compound, case, functional, remark, result
reaction Ru(dmbd)(CO)3* → Ru(CO)3* + dmbd* on Al-terminated RuAl(100) precovered with 14.9 Al per nm², "1.61 nm² cell, dmbd: 2,3-dimethylbutadiene", harmonic transition-state theory on rev-vdW-DF2, "this method missed its lab check on clean surfaces' barriers; the surface itself rearranges; an adsorbed state may be short-lived; the barrier may be far too high, as the path may not begin at the reactant's lowest pose; the layer is metastable; only an estimate, as no saddle converged; may be too fast, as any rise to the separated fragments isn't counted; further bonds break past the saddle", log10 of the forward rate constant in s⁻¹ (200 °C) -0.5; log10 of the forward rate constant in s⁻¹ (300 °C) 2.1; log10 of the forward rate constant in s⁻¹ (400 °C) 4.0
the reaction Ir(EtCp)(cod)* + H* → Ir(cod)* + EtCpH* on Ir(211), "EtCpH: 1-ethylcyclopentadiene, cod: 1,5-cyclooctadiene", harmonic transition-state theory on RPBE//rev-vdW-DF2, "an adsorbate's ring lies on the surface, and has nearly left its metal; the saddle is only one stage's, and another may be higher; the barrier may be far too high, as the path may not begin at the reactant's lowest pose; DFT didn't follow the whole path", "log10 of the forward rate constant in s⁻¹ (200 °C, per site at unit coverages) -1.7; log10 of the forward rate constant in s⁻¹ (300 °C, per site at unit coverages) 0.9; log10 of the forward rate constant in s⁻¹ (400 °C, per site at unit coverages) 2.8"
CH3C(O)CHC(CH2)O loss from adsorbed Rh(CH3C(O)CHC(CH2)O)(acac)2 to give Rh(acac)2* + CH3C(O)CHC(CH2)O* on Rh(100), acac: acetylacetonate, harmonic transition-state theory on r²SCAN+rVV10//rev-vdW-DF2, "the same calculation in rev-vdW-DF2 missed its lab check on barriers; close to its periodic image, so may depend on the cell's size; the barrier may be too low, as DFT didn't follow the whole path", "log10 of the forward rate constant in s⁻¹ (200 °C) 2.5; log10 of the forward rate constant in s⁻¹ (300 °C) 4.3; log10 of the forward rate constant in s⁻¹ (400 °C) 5.6; log10 of the backward rate constant in s⁻¹ (300 °C, per site at unit coverages) 1.3"
surface reaction Ni(CH3C(O)CHC(CH2)O)(ads) → Ni(ads) + CH3C(O)CHC(CH2)O(ads) on Ni2Al3(10-11) (Al termination), -, harmonic transition-state theory on r²SCAN+rVV10//rev-vdW-DF2, the same calculation in rev-vdW-DF2 missed its lab check on barriers; the saddle is mainly another motion than the bond's breaking, "log10 of the forward rate constant in s⁻¹ (200 °C) 3.2; log10 of the forward rate constant in s⁻¹ (300 °C) 5.1; log10 of the forward rate constant in s⁻¹ (400 °C) 6.5; log10 of the backward rate constant in s⁻¹ (300 °C, per site at unit coverages) 0.2"
reaction Ru(C6H6)(tmm)* → Ru(C6H6)* + tmm* on Ru(0001) precovered with 10.1 H per nm², "1.59 nm² cell, tmm: trimethylenemethane", harmonic transition-state theory on optB88-vdW//rev-vdW-DF2, "the same calculation in rev-vdW-DF2 missed its lab check on clean surfaces' barriers; the barrier may be too high, as the path starts above the reactants' lowest state; the search may have missed a lower arrangement of the layer; the path may rise further; only an estimate, as no saddle converged; may be too fast, as any rise to the separated fragments isn't counted", log10 of the forward rate constant in s⁻¹ (200 °C) 5.5; log10 of the forward rate constant in s⁻¹ (300 °C) 6.8; log10 of the forward rate constant in s⁻¹ (400 °C) 7.7
dissociation of adsorbed CH4 into adsorbed CH3 and adsorbed H on the Si-terminated (10-12) surface of NbSi2 precovered with 7.8 CH3 per nm², cell cross-section 1.53 nm^2, harmonic transition-state theory on optB88-vdW//rev-vdW-DF2, the same calculation in rev-vdW-DF2 missed its lab check on clean surfaces' barriers; the surface itself rearranges; may include a further rebuilding of the surface, "log10 of the forward rate constant in s⁻¹ (200 °C) -2.7; log10 of the forward rate constant in s⁻¹ (300 °C) -0.5; log10 of the forward rate constant in s⁻¹ (400 °C) 1.0; log10 of the reaction probability per collision from the gas (300 °C, if the layer doesn't block it) -11.8"
reaction Ni(EtCp)2* → Ni(EtCp)* + (EtCp)* on Ni/Si-terminated NiSi(111) precovered with 2.6 N(CH3)2 per nm², cell cross-section 1.54 nm^2, harmonic transition-state theory on optB88-vdW//rev-vdW-DF2, "the same calculation in rev-vdW-DF2 missed its lab check on clean surfaces' barriers; a lower path may have been missed; only an estimate, as no saddle converged; may be too fast, as any rise to the separated fragments isn't counted", log10 of the forward rate constant in s⁻¹ (200 °C) -1.8; log10 of the forward rate constant in s⁻¹ (300 °C) 0.8; log10 of the forward rate constant in s⁻¹ (400 °C) 2.6
the reaction CH3CH(CH3)OH* → CH3CH(CH3)O* + H* on Mo(110) precovered with 2.3 (Cp) per nm², 1.75 nm² cell, harmonic transition-state theory on rev-vdW-DF2, "this method missed its lab check on clean surfaces' barriers; may be too fast, as any rise to the separated fragments isn't counted", log10 of the forward rate constant in s⁻¹ (200 °C) 12.1; log10 of the forward rate constant in s⁻¹ (300 °C) 12.2; log10 of the forward rate constant in s⁻¹ (400 °C) 12.3
reaction Cu(dmap)2* → Cu(dmap)* + dmap* on Al-terminated θ-CuAl2(001) precovered with 2.7 CH3CH(CH2)CH3 per nm², "1.83 nm² cell, dmap: 1-dimethylamino-2-propoxide", harmonic transition-state theory on RPBE//rev-vdW-DF2, "the surface itself rearranges; the layer rearranges into a higher form than its reference, and a lower one may exist; the search may have missed a lower arrangement of the layer; may be too fast, as any rise to the separated fragments isn't counted", log10 of the forward rate constant in s⁻¹ (200 °C) 12.3; log10 of the forward rate constant in s⁻¹ (300 °C) 12.3; log10 of the forward rate constant in s⁻¹ (400 °C) 12.3
CH3CH(CH3)NH(ads) → CH3CH(CH3)N(ads) + H(ads) on CoSi2(110) with mixed Co/Si termination, -, harmonic transition-state theory on r²SCAN+rVV10//rev-vdW-DF2, the same calculation in rev-vdW-DF2 missed its lab check on barriers, "log10 of the forward rate constant in s⁻¹ (200 °C) 2.6; log10 of the forward rate constant in s⁻¹ (300 °C) 4.4; log10 of the forward rate constant in s⁻¹ (400 °C) 5.8; log10 of the backward rate constant in s⁻¹ (300 °C, per site at unit coverages) 3.5"
splitting of surface-bound SiBr3Cl into surface-bound SiBr3 and one chlorine adatom on the molybdenum/silicon-terminated (110) face of tetragonal MoSi2, -, harmonic transition-state theory on r²SCAN+rVV10//rev-vdW-DF2, "the same calculation in rev-vdW-DF2 missed its lab check on barriers; the barrier may be too low, as DFT didn't follow the whole path", "log10 of the forward rate constant in s⁻¹ (200 °C) 8.0; log10 of the forward rate constant in s⁻¹ (300 °C) 8.8; log10 of the forward rate constant in s⁻¹ (400 °C) 9.3; log10 of the backward rate constant in s⁻¹ (300 °C, per site at unit coverages) 4.5; log10 of the reaction probability per collision from the gas (300 °C) 0.0"
CH3C(CH3)O* + O* → CH3C(CH2)O* + OH* on W(110), -, harmonic transition-state theory on rev-vdW-DF2, this method missed its lab check on barriers, "log10 of the forward rate constant in s⁻¹ (200 °C, per site at unit coverages) -0.4; log10 of the forward rate constant in s⁻¹ (300 °C, per site at unit coverages) 1.9; log10 of the forward rate constant in s⁻¹ (400 °C, per site at unit coverages) 3.4; log10 of the backward rate constant in s⁻¹ (300 °C, per site at unit coverages) 6.9"
SiF3N(CH3)2(ads) → SiF2N(CH3)2(ads) + F(ads) on Si-terminated Mo5Si3(110), -, harmonic transition-state theory on RPBE//rev-vdW-DF2, "the reactant is unbound in this method, so this means little", log10 of the forward rate constant in s⁻¹ (200 °C) -4.3; log10 of the forward rate constant in s⁻¹ (300 °C) -1.8; log10 of the forward rate constant in s⁻¹ (400 °C) 0.0
the reaction Ir(cyclo[CCHCHCHCH])(C2H4)2* → Ir(C2H4)2* + cyclo[CCHCHCHCH]* on Al/Ir-terminated IrAl(110), -, harmonic transition-state theory on RPBE//rev-vdW-DF2, "an adsorbate's ring lies on the surface, and has nearly left its metal", log10 of the forward rate constant in s⁻¹ (200 °C) 8.0; log10 of the forward rate constant in s⁻¹ (300 °C) 9.0; log10 of the forward rate constant in s⁻¹ (400 °C) 9.8
elementary step BH2N(C(CH3)(NCH3))(CH3)* → BH2* + Me-amd* on the (111) surface of copper, "Me-amd: N,N'-dimethylacetamidinate", harmonic transition-state theory on optB88-vdW//rev-vdW-DF2, "the same calculation in rev-vdW-DF2 missed its lab check on barriers; a lower, chelated state may have been missed", log10 of the forward rate constant in s⁻¹ (200 °C) 2.3; log10 of the forward rate constant in s⁻¹ (300 °C) 4.3; log10 of the forward rate constant in s⁻¹ (400 °C) 5.7
splitting of Al(CH2CHCH2)(C2H5)2* into Al(CH2CHCH2)(C2H5)* and C2H5* on the NiAl(100) surface with aluminum as the outermost layer, -, harmonic transition-state theory on rev-vdW-DF2, this method missed its lab check on barriers, "log10 of the forward rate constant in s⁻¹ (200 °C) 7.9; log10 of the forward rate constant in s⁻¹ (300 °C) 8.9; log10 of the forward rate constant in s⁻¹ (400 °C) 9.5; log10 of the backward rate constant in s⁻¹ (300 °C, per site at unit coverages) 1.5; log10 of the reaction probability per collision from the gas (300 °C) 0.0"